Computed values

Crystal & Symmetry & Functional & Remark & Enthalpy of mixing ΔH$_{mix}$ from the Cm end members Ga$_{2}$AlN$_{2}$P and Ga$_{2}$AlN$_{2}$Sb [meV atom⁻¹] \\
\hline
monoclinic Al$_{2}$Ga$_{4}$N$_{4}$SbP & Cm, No. 8 & MACE-MPA-0 (machine-learned potential) & doubtful: the cell and its end members may not have kept one structure & 23.95 \\